First-principles data

Calculations on an ultrathin sheet of NbW2S6 (space group Cm, No. 8) (2 layers) with PBE+D3(BJ) yield a mean density of states in a window of roughly ±0.2 eV centred on EF of 0.365 states/eV per atom.
With LDA, we obtain for a sheet of GeSb2Se4 (space group R3m) (1 layer) (remark: doubtful) an ionization energy of 4.98 eV.
With r2SCAN, we obtain for Co2NiCu (space group Pmm2, No. 25) a mean density of states in a window of roughly ±0.4 eV centred on EF of 0.874 states/eV per atom, a spin polarisation of the electronic states near the Fermi level of -67.56 % and a maximum local spin moment of 1.919 μB.
Calculations on NaNO2 (space group Imm2, No. 44) with LDA yield a calculated largest spacing between adjacent energy levels near the Fermi level of 2.309 eV and a calculated HOMO-LUMO gap of 2.309 eV. Measurements on it find an optical gap of 3.14 eV (single crystal, 298 K, approximate, optical absorption edge).
Calculations on the (010) surface plane of TiSi2-type TiGe2 (6.5 Å film) with PBE+rVV10L (remark: doubtful: it includes the strain energy of another functional's geometry) yield a surface energy per unit area of 1.47 J m-2.
Calculations on the (001) surface of Ti3O5 (space group Cmcm) (4.9 Å film) with r2SCAN (remark: doubtful: it includes the strain energy of another functional's geometry) yield a surface energy per unit area of 0.97 J m-2.
Calculations on In5Al2P6As (space group Imm2, No. 44) with GFN1-xTB (tight binding) yield a Voigt–Reuss–Hill shear modulus of 24.40 GPa and a VRH-averaged elastic modulus E of 65.35 GPa.
Calculations on the (100) surface plane of t-HfO2 (3.6 Å film) with vdW-DF-cx (remark: doubtful: it includes the strain energy of another functional's geometry) yield a surface energy per unit area of 1.29 J m-2.
Calculations on Fe3PtPd2 (space group P4/mmm, No. 123) with EAM (force field) yield a Voigt–Reuss–Hill shear modulus of 56.48 GPa, a VRH-averaged elastic modulus E of 153.8 GPa, an elastic stiffness constant C11 of 284.5 GPa, an elastic stiffness constant C12 of 114.0 GPa, an elastic stiffness constant C13 of 166.2 GPa and an elastic stiffness constant C33 of 204.0 GPa.
Calculations on the (110) surface of Si3C2Ge (space group C2221) (13.7 Å film) with LDA yield an electron affinity of 4.32 eV.
With r2SCAN, we obtain for the point defect Au(Cd) (next to 1 Se and 3 Te) in Cd2SeTe (space group R3m, No. 160) (1 in 14) a lattice parameter a of 4.454 Å, a c-axis length of 22.11 Å, a ⟨d⟩ from the doped site to its 4 NNs of 2.677 Å and a change in cell volume per atom of -1.078 %.
Calculations on the (10-10) surface of AuAg (space group R-3m) (4.2 Å film) with PBE yield a vacuum work function of 4.84 eV.
Calculations on ScF3 (space group R-3c) with r2SCAN yield a highest Γ-point phonon frequency of the simulation cell of 642.8 cm⁻¹.
Calculations on the point defect Cd(Pd) in PdNiZn2 (space group Pmmm, No. 47) (1 in 8) with PBE yield a substitutional energy of 1.46 eV.
With PET-MAD-S 1.6 (machine-learned potential), we obtain for the (110) surface plane of zinc-blende CuCl (space group F-43m, No. 216) (16.8 Å film) (remark: doubtful: the cells may differ in a second way, such as a distortion that only some of them made, so their differences needn't come from the stated change) a surface energy per unit area of -0.13 J m-2.
Calculations on an ultrathin sheet of HfSeTe (space group P3m1, No. 156) (3 layers) with LDA yield an energy of cleavage of 0.25 J m-2.
Calculations on the (010) surface plane of TiGeO4 (space group Cmmm, No. 65) (6.5 Å film) with LAK yield an electron affinity of 5.89 eV.
Calculations on rock-salt TiC (space group Fm-3m) with PBE yield a heat of formation of -0.89 eV/atom. When it is measured, the formation enthalpy is -184.5 kJ/mol (298 K).
With r2SCAN, we obtain for the point defect N(O) (next to 1 Ru) in KLaRuO4 (space group I4mm, No. 107) (under +3% of biaxial strain in the (001) plane, 25% N) a mean density of states in a window of roughly ±0.4 eV centred on EF of 0.792 states/eV per atom.
With PBEsol, we obtain for Ag substituting for Cd in zinc-blende CdTe (space group F-43m) (1 in 16) a substitutional energy of 1.18 eV.
With TPSS, we obtain for TiBrCl (space group P4/nmm, No. 129) (remark: doubtful: it includes the strain energy of another functional's geometry) a heat of formation of -1.12 eV/atom.
With r²SCAN+SOC, we obtain for the (0001) surface plane of α-quartz GeO2 (space group P3121, No. 152) (17.1 Å film) (remark: doubtful: it includes the strain energy of another functional's geometry) a surface energy per unit area of 0.78 J m-2.
Calculations on the (11-20) surface plane of TaNbN (space group P3m1, No. 156) (4.6 Å film) with rev-vdW-DF2 yield a vacuum work function of 3.80 eV.
With r2SCAN, we obtain for a slab model of the (11-20) surface of CaSi2 (about 8 Å thick, with Cd for the outermost Ca) a vacuum work function of 4.84 eV.
With r2SCAN, we obtain for the neutral point defect V(Ga) in CuPt-ordered AlGaAs2 (space group R3m, No. 160) (28-atom cell, from the pure elements) (remark: doubtful: it includes the strain energy of another functional's geometry) a formation energy of 4.30 eV.
With LDA, we obtain for Sn2ZnO3 (space group C2/m, No. 12) (remark: doubtful: it includes the strain energy of another functional's geometry) a heat of formation of -1.54 eV/atom.
With PBE, we obtain for the point defect Cu(Pd) in PdAu (space group P4/nmm, No. 129) (1 in 16) (remark: doubtful) a substitutional energy of -0.17 eV.
Calculations on the (001) surface plane of C49-TiSi2 (5.3 Å film) with PBEsol yield a vacuum work function of 4.53 eV. Experiment gives TiSi2 (Fddd) a work function of 4 eV.
With MACE-MPA-0 (machine-learned potential), we obtain for WMoTe4 (space group Pmn21, No. 31) (remark: doubtful: it includes the strain energy of another functional's geometry) a heat of formation of -0.18 eV/atom.
Calculations on the (10-10) surface plane of WMoN2 (space group P-3m1, No. 164) (7.3 Å film) with PET-OMAD-S (machine-learned potential) yield a surface energy per unit area of 2.14 J m-2.
With HSE06@PBE, we obtain for B3 BeS a calculated band-gap energy of 4.06 eV. In experiments on BeS (F-43m), the band gap is 5.5 eV.
With LDA, we obtain for the (010) surface plane of InGa2P3 (space group Imm2, No. 44) (11.8 Å film) an ionization energy of 5.39 eV.